Computed values

Q: What does r2SCAN+rVV10 give for the reaction CH3* + H* → CH4(g) (recombinative desorption) at the two atoms of one dimer (Si-CH3 and Si-H) on otherwise passivated Si(001)-(2×1):Cl surface (in-plane supercell area of 2.36 nm²) (remark: the reference surface relaxed to a lower form)?
A: The change in outward electric dipole moment per cell on forming the activated complex from the unreacted surface is 0.10 e Å, the Hirshfeld charge on the reacting H atom in the transition state is 0.04 e, the Hirshfeld charge on the reacting C atom in the transition state is -0.14 e and the Δμ_z per cell (z outward, surface after the step minus surface before, any gaseous product removed) is -0.14 e Å.

Task: estimate the r2SCAN+rVV10 result for the etch step (*O)2Si(OH)2 + HCOOH(g) → (*O)Si(OCHO)(OH)2 + *OH (HCOOH breaking the Si-O back bond; once the site has reacted with 1 H2O) on α-cristobalite SiO2(101) surface with 4.9 single silanols/nm² (simulation cell of 1.63 nm²).
Answer: change in outward dipole moment per cell from the initial surface to the adsorbed products 0.60 e Å

Q: What does r2SCAN+rVV10 give for the etch step (*Ge)(*GeH)(*Si)SiF + HF(g) + H2O(g) → (*GeH)(*Si)SiF2 + *GeH + H2O(g) (HF breaking the Si-Ge back bond, with H2O as the proton's relay) on Si0.5Ge0.5(100)-(2×1), with one H on each dimer atom (at the Si that starts bonded to F at 1.61, Si at 2.36, Ge at 2.39 and Ge at 2.46 Å, whose 2.39 Å bond breaks, 1.22 nm² cell) (remark: one random arrangement of the alloy)?
A: The Δμ per cell along the outward normal (final minus initial surface, any gaseous product removed) is -0.10 e Å.

Task: estimate the r2SCAN+rVV10 result for the etch step (*Ge)3GeCl + H2O(g) + H2O(g) → (*Ge)3Ge(OH) + HCl(g) + H2O(g) (H2O replacing Cl, with a second H2O as the proton's relay) on Ge(111) with a single chlorine atom chemisorbed on each first-layer germanium atom (simulation cell of 1.25 nm²).
Answer: change Δp in the outward component of the cell's electric dipole moment from the starting surface to the activated complex -0.05 e Å, Hirshfeld charge on the reacting Ge atom at the transition state 0.18 e, Hirshfeld charge on the reacting Cl atom at the transition state -0.17 e and Δμ per cell along the outward normal (final minus initial surface, any gaseous product removed) 0.05 e Å